bare Si(100), with buckled dimers (p(2×2)), one impact of a neutral 50 eV Kr atom, incident along the normal, on a line that passes 1.79 Å from Si at the top and 0.84 Å from Si 1.4 Å below the top, slab at 0 K by r2SCAN molecular dynamics (remark: one trajectory, not a mean) -> kinetic energy of the retained atoms at the end of the 726 fs run 8.19 eV, rise in the system's potential energy when the run ends at 726 fs 19.51 eV, energy dissipated by the damping representing the surrounding solid by the end of the 726 fs run 20.88 eV
the aqueous cleavage of the Ti-N bond of Ti(OH)3-NH2 (a cluster model of the oxidised surface of a nitride of Ti) by H3PO4, 3 further explicit waters, etchant at 1 mol/L, a path on which the metal first binds the new group by ωB97M-V/SMD//B3LYP-D4 (remark: this method missed its lab check; includes the metal's uptake of water; the metal may hold too few waters) -> electronic energy ΔE of the prereaction complex referenced to the free reactants -105.1 kJ mol⁻¹, ΔE_el of the intermediate vs. separated reactants (scissile bond intact, new non-aqua ligand on the metal) -124.7 kJ mol⁻¹, electronic energy of TS2 (Ti-N bond cleavage and H transfer) relative to the separated reactants -77.5 kJ mol⁻¹, electronic energy of the post-reaction complex with respect to the separated reactants -135.6 kJ mol⁻¹
monoclinic ZrO2 (P21/c), Au on Zr's site, charge -2, spin 1/2, about C1 symmetry, nucleus: Au with 4 O at 2.06 to 2.22 Å, part of the defect and with the most spin by DD-PBE0 on HSE06 geometries -> N↑ − N↓ in the atom's Voronoi cell 0.538 electrons
TiI₄ on TiN(111) with surface NH groups at full coverage in the next nitrogen lattice positions, coverage 1.08 × 10¹⁴ cm⁻², molecular state by r2SCAN+rVV10 (remark: an idealized termination) -> E_def,surf 0.06 eV, ΔE_def of the adsorbate 0.17 eV, interaction energy between the deformed adsorbate and the deformed surface -1.63 eV, E_ads,nl (nonlocal dispersion part of the adsorption energy) -0.51 eV, ΔZPVE upon adsorption -0.01 eV, highest harmonic ν̃ of the adsorbate 312 cm-1
amorphous Ga-Zn oxide (Ga:Zn = 1:1), O atom (bonded to 1 Ga and 3 Zn; to 1 Ga and 2 Zn without the defect; 2.71 Å from the defect) at interstitial H (charge +1; as a hydroxyl; nearest metals Ga at 2.3 Å, Zn at 2.4 Å, Zn at 2.5 Å, Ga at 2.7 Å and Ga at 2.8 Å) by HSE06 on r2SCAN geometries (remark: such values missed their lab check; a learned potential made the glass) -> oxygen-17 quadrupolar coupling C_Q -3.90 MHz
Ni substituting for Al at the Σ5 (310)[001] symmetric tilt grain boundary in θ-CuAl2, segregant areal density 1.1 nm^-2 by r²SCAN (remark: not checked against measurements; may include another fault beside the boundary) -> lowest segregation energy relative to the same kind of site in bulk CuAl₂ (negative if bound) -0.95 eV
Zn-on-Al substitutional defect near the amorphous Al₂O₃/amorphous InGaZnO₄ heterointerface, within a-Al₂O₃, 5.0 Å beyond interface 1, first shell of 5 O by TASK (remark: one site in one model; the glass itself may hold the carrier; not converged with the cell's size; the same calculation in HSE06 missed its lab check) -> (0/-1) charge transition level above the VBM of amorphous InGaZnO₄ 0.60 eV
InAs(111)B-2×2 free of foreign adsorbates, reaction SiH4(g) → SiH3* + H* (dissociative adsorption) at two atoms of one trimer (bare As and bare As), lateral cell area of 1.92 nm² by rev-vdW-DF2//r2SCAN+rVV10 (remark: not checked against measurements; other bonds change too) -> reaction energy relative to the separated reactants 1.05 eV
reaction CH3OH* → CH3* + OH* on Ru(0001) precovered with 1.9 (MeCp) per nm², lateral cell area: 1.59 nm² by harmonic transition-state theory on rev-vdW-DF2 (remark: this method missed its lab check on clean surfaces' barriers) -> log10(k_f/s⁻¹) at 200 °C -0.8, log10(k_f/s⁻¹) at 300 °C 1.7, log10(k_f/s⁻¹) at 400 °C 3.4, log10 of the reverse rate coefficient in s⁻¹ per surface site at 300 °C, for unit coverages of the reacting species -7.2, common logarithm of the reaction probability per surface collision from the gas phase at 300 °C, layer blocking not included -9.6
capacitor at V = 0 (film: wurtzite GaN (0001), both electrodes: VN (111) with V termination), single-domain model, film thickness of 8 cation planes, VN (rock salt) epitaxially strained to the film by RPBE on r2SCAN+rVV10 geometries (remark: not checked against measurements; an interface reacted; carriers spilled into the film in r2SCAN+rVV10, so barriers and fields reflect a pinned band edge, not the interface) -> out-of-plane electric field in the film (negative when opposite to the polarization) 11.2 MV/cm
antipolar orthorhombic (Pbca) Hf0.5Zr0.5O2 with Se on 1.56% of the anion sites, fully relaxed, single Hf₁₆Zr₁₆O₆₃Se SQS by r2SCAN+rVV10 -> effective coordination number around Se 3.6, mean bond length around Se 2.533 Å
gaseous As(NH2)(OtBu)2⁺, doublet, cation of: aminobis(tert-butoxy)arsine by ωB97X-D3(BJ) -> As–N distance 1.784 Å, minimum As–O distance between central atom and ligand 1.700 Å, longest As–O distance from the central atom to a ligand 1.721 Å, smallest N–As–O bond angle 99 °, maximum N–As–O valence angle 108 °, angle between two As–O bonds 108 °